Simulation summary

r2SCAN ΔSCF predicts that a Ga atom (with a share of the trapped electrons; neighbours O at 1.84, 1.89 and 1.94 Å; nearest metal In at 2.55 Å; 1.39 Å from the defect) at an O vacancy (charge 0; the missing O was bonded to 2 In and 1 Ga; nearest metals Ga at 1.4 Å, In at 2.1 Å, In at 2.5 Å, Ga at 2.9 Å and Ga at 3.3 Å) in amorphous In-Ga oxide (In:Ga = 1:2) (remark: not checked against measurements; a learned potential made the glass) has a core-level Ga 2p binding-energy shift (relative to its element's mean in the defect-free film) of -0.47 eV.
HSE06 ΔSCF on r2SCAN geometries predicts that a Ga atom (with a share of the trapped electrons; neighbours O at 1.94, 1.94, 1.95 and 2.22 Å; nearest metal Ga at 2.42 Å; 1.72 Å from the defect) at an O vacancy (charge 0; the missing O was bonded to 3 Ga; nearest metals Ga at 1.2 Å, Ga at 1.7 Å, Ga at 3.0 Å, Zn at 3.1 Å and Ga at 3.5 Å) in amorphous In-Ga-Zn oxide (In:Ga:Zn = 1:4:1) (remark: not checked against measurements; a learned potential made the glass) has a core-level Ga 2p binding-energy shift (relative to its element's mean in the defect-free film) of -0.74 eV.
LAK ΔSCF on r2SCAN geometries gives a Ga atom (with a share of the trapped electrons; neighbours O at 1.88, 1.90 and 1.93 Å; nearest metal In at 2.70 Å; 1.42 Å from the defect) at an O vacancy (charge 0; the missing O was bonded to 1 In and 3 Ga; nearest metals Ga at 1.4 Å, In at 2.0 Å, Ga at 2.3 Å, Ga at 2.6 Å and Ga at 3.5 Å) in amorphous 1:2:1 indium-gallium-zinc oxide (remark: not checked against measurements; a learned potential made the glass) a core-level Ga 2p binding-energy shift (relative to its element's mean in the defect-free film) of -0.29 eV.
LAK ΔSCF on r2SCAN geometries gives a metal with a share of the trapped electrons at an O vacancy holding one H (charge -1; with two electrons trapped on metals) in amorphous 1:1:2 indium-gallium-zinc oxide (remark: not checked against measurements; a learned potential made the glass; without the cell's charged background, about 0.2 eV higher per unit of positive charge; some sites may ionize in a larger cell; some sites include a lasting rearrangement of the glass; most sites are probably less stable than at charge +1) a core-level Ga 2p binding-energy shift (relative to its element's mean in the defect-free film, mean over 12 sites where that is Ga) of -0.64 eV, a core-level Ga 2p binding-energy shift (relative to its element's mean in the defect-free film, lowest of 12 sites where that is Ga) of -1.07 eV, a core-level Ga 2p binding-energy shift (relative to its element's mean in the defect-free film, highest of 12 sites where that is Ga) of -0.15 eV, a core-level In 3d binding-energy shift (relative to its element's mean in the defect-free film, mean over 23 sites where that is In) of -0.38 eV, a core-level In 3d binding-energy shift (relative to its element's mean in the defect-free film, lowest of 23 sites where that is In) of -0.83 eV and a core-level In 3d binding-energy shift (relative to its element's mean in the defect-free film, highest of 23 sites where that is In) of 0.10 eV.
r2SCAN ΔSCF gives Sb_Ga in zincblende GaP in F-43m (charge 0, atom: Ga with 4 P at 2.36 to 2.39 Å, 4.1 Å from the defect) (remark: such values missed their lab check, which had only other elements; one k-point can split like atoms by about 0.3 eV) a core-level Ga 2p binding-energy shift (relative to the perfect crystal) of 0.12 eV, an initial-state part of the Ga 2p shift (relative to the perfect crystal) of 0.12 eV and a final-state (screening) part of the Ga 2p shift (relative to the perfect crystal) of 0.00 eV.
r2SCAN ΔSCF predicts that a Ga atom (with a share of the trapped electrons; neighbours O at 1.88 and 1.90 Å; H at 1.79 Å; nearest metal Zn at 2.32 Å; 1.4 Å from the defect) at an O vacancy holding one H (charge -1; as H on metal; the missing O was bonded to 2 Ga and 1 Zn; nearest metals Ga at 1.4 Å, Zn at 1.8 Å, Ga at 2.2 Å, Ga at 3.1 Å and Ga at 3.2 Å) in non-crystalline Ga-Zn oxide of metal composition Ga:Zn = 2:1 (remark: not checked against measurements; a learned potential made the glass; metals trap two of the electrons; without the cell's charged background, about 0.2 eV higher per unit of positive charge) has a core-level Ga 2p binding-energy shift (relative to its element's mean in the defect-free film) of -0.20 eV.
HSE06 ΔSCF on r2SCAN geometries gives W_Ga in ZB GaAs (charge -1, atom: Ga with 4 As at 2.45 to 2.46 Å, 4.0 Å from the defect) (remark: such values missed their lab check, which had only other elements; one k-point can split like atoms by about 0.3 eV) a core-level Ga 2p binding-energy shift (relative to the perfect crystal) of -0.43 eV.
HSE06 ΔSCF on r2SCAN geometries predicts that a Ga atom (neighbours O at 1.82, 1.91 and 1.92 Å; H at 1.61 Å; nearest metal Ga at 2.87 Å; 1.62 Å from the defect) at an O vacancy holding one H (charge +1; as H on metal; the missing O was bonded to 2 Ga and 1 Zn; nearest metals Ga at 1.7 Å, Ga at 1.7 Å, Zn at 2.6 Å, Ga at 3.5 Å and Zn at 3.5 Å) in amorphous 2:3:1 indium-gallium-zinc oxide (remark: not checked against measurements; a learned potential made the glass; includes a lasting rearrangement of the glass; without the cell's charged background, about 0.2 eV higher per unit of positive charge) has a core-level Ga 2p binding-energy shift (relative to its element's mean in the defect-free film) of 0.23 eV.
r2SCAN ΔSCF predicts that a Ga atom (neighbours O at 1.83, 1.88 and 1.94 Å; H at 1.56 Å; nearest metal Zn at 3.02 Å; 1.56 Å from the defect) at an O vacancy with one H 2.7 Å away (charge -1; as H on metal; the missing O was bonded to 1 Ga and 2 Zn; the metals nearest to the vacant site are Ga at 1.4 Å, Zn at 1.8 Å, Ga at 2.9 Å, Zn at 3.4 Å and Ga at 3.7 Å) in amorphous InGaZnO4 of low density (5.53 g/cm³) (remark: not checked against measurements; a learned potential made the glass; metals trap two of the electrons, and in HSE06 such forms are almost never as stable as charge +1; without the cell's charged background, about 0.2 eV higher per unit of positive charge) has a core-level Ga 2p binding-energy shift (relative to its element's mean in the defect-free film) of -0.14 eV.
LAK ΔSCF on r2SCAN geometries gives a Ga atom (with a share of the trapped electrons; neighbours O at 1.85, 1.95, 1.95 and 2.12 Å; nearest metal In at 2.74 Å; 1.94 Å from the defect) at an O vacancy with one H 2.4 Å away (charge -1; as H on metal; the missing O was bonded to 2 In, 1 Ga and 1 Zn; the metals nearest to the vacant site are In at 1.7 Å, Ga at 1.9 Å, Zn at 2.3 Å, In at 2.6 Å and Zn at 3.4 Å) in amorphous 1:3:6 indium-gallium-zinc oxide (remark: not checked against measurements; a learned potential made the glass; it may ionize in a larger cell; metals trap two of the electrons, and in HSE06 such forms are almost never as stable as charge +1; without the cell's charged background, about 0.2 eV higher per unit of positive charge) a core-level Ga 2p binding-energy shift (relative to its element's mean in the defect-free film) of -0.89 eV.
HSE06 ΔSCF on r2SCAN geometries gives a Ga atom (with a share of the trapped electrons; neighbours O at 1.84, 1.97 and 2.02 Å; nearest metal Zn at 2.33 Å; 2.67 Å from the defect) at interstitial H (charge -1; as a hydroxyl; nearest metals Zn at 2.4 Å, Zn at 2.4 Å, Zn at 2.5 Å, Zn at 2.6 Å and Ga at 2.7 Å) in non-crystalline Ga-Zn oxide of metal composition Ga:Zn = 1:1 (remark: not checked against measurements; a learned potential made the glass; metals trap two of the electrons; includes a lasting rearrangement of the glass; without the cell's charged background, about 0.2 eV higher per unit of positive charge) a core-level Ga 2p binding-energy shift (relative to its element's mean in the defect-free film) of -0.89 eV.
LAK ΔSCF on r2SCAN geometries gives a Ga atom (neighbours O at 1.80, 1.84, 1.85 and 1.97 Å; nearest metal In at 3.10 Å) in amorphous In-Ga oxide (In:Ga = 2:1) (defect-free, quenched sample 5) (remark: not checked against measurements; a learned potential made the glass) a core-level Ga 2p binding-energy shift (relative to its element's mean in the defect-free film) of 0.03 eV.